Simulation summary

* fluorinated (001) surface of monoclinic HfO₂ with a bridging F coverage of 7.6 nm⁻², surface Hf atom (bonded to 4 O and 2 F; 1.1 Å below the surface's top heavy atom; one of 4 alike): r2SCAN+rVV10 (remark: one of several forms of this termination; the surface is metastable, as it has a lower form) length of the shortest hafnium–oxygen bond 1.92 Å, longest Hf–O bond length 2.16 Å, length of the shortest hafnium–fluorine bond 2.09 Å, longest Hf–F bond length 2.12 Å